BaCdBiH [P3m1] by RPA@r2SCAN → E_form -0.63 eV per atom
ordered Sc0.5Al0.5N [P4/nmm] by DFT-HSE06 → calculated electronic band gap 1.29 eV
ordered In0.75Ga0.25Se0.5S0.5 [R3m], at 3 GPa by HSE06+D3(BJ) → atomic volume 23.8 Å^3/atom
Sr3Li2Mg2P4 [P-3m1] by r2SCAN+SOC → hole effective mass (harmonic mean over directions) 0.470 m₀
Tl2PdCl3Br [Amm2], +1.6% uniaxial strain along [001] by DFT-PBEsol → E_strain 0.423 meV/atom, longitudinal stress in uniaxial tension (+) or compression (−) 0.289 GPa
SrMg2Bi2 [I4/mmm], +1% biaxial strain in the (001) plane by DFT-HSE06 → atomic volume 31.5 Å^3/atom
SrCoF6 [R-3m] by PET-OMat-S (machine-learned potential) (remark: without LO-TO splitting) → highest Γ-point phonon frequency 582 cm^-1
CaAg2SiSe4 [I222] by HISS → average electron effective mass 0.21 m₀